r2SCANh run on InAl3GaSb5 (Cm) finished: computed band gap = 1.45 eV
vdW-DF-cx run on Ca5Ir3O12 (P-62m) (remark: doubtful: it includes the strain energy of another functional's geometry) finished: ΔH_f = -2.24 eV atom⁻¹